Calculated properties

[DFT (PBEsol)] tungsten molybdenum selenide W₃MoSe₈ [P6̄m2, No. 187]: me* = 0.55 m_e
[r2SCAN meta-GGA] Al2PSb [R3m], at 4 GPa: mh* (harmonic average over directions) = 0.247 m_e
[PET-MAD-S 1.6 (machine-learned potential)] TiIrSi2 [P21/m]: mean atomic volume = 14.1 A^3/atom
[PET-MAD-S 1.6 (machine-learned potential)] half-Heusler yttrium palladium bismuthide [F4̄3m, No. 216], uniaxial strain ε = +2% along [110]: mean atomic volume = 25.1 A^3/atom
[PET-OMat-S (machine-learned potential)] cadmium mercury telluride CdHgTe₂ [P4̄m2, No. 115]: mean atomic volume = 36.7 A^3/atom
[DFT-LDA] cadmium copper tungsten oxide CdCuW₂O₈ [P2, No. 3]: volumetric mass density = 8.212 g cm⁻³, ⟨dNN⟩ = 1.886 Å, lattice parameter along the a axis = 4.745 Å, unit-cell parameter b = 5.778 Å, lattice parameter c = 4.955 Å, β angle of the conventional unit cell = 91.56 deg
[PBE+D3] PbCd₄S₄Se [I4̄m2, No. 119], (100) plane strained biaxially by -3%: mh* (harmonic average over directions) = 1.862 m_e
[PBE+D3(BJ)] gold gallium sulfide AuGaS₃ [Cc, No. 9] (remark: doubtful: it includes the strain energy of another functional's geometry): E_f = -0.26 eV atom⁻¹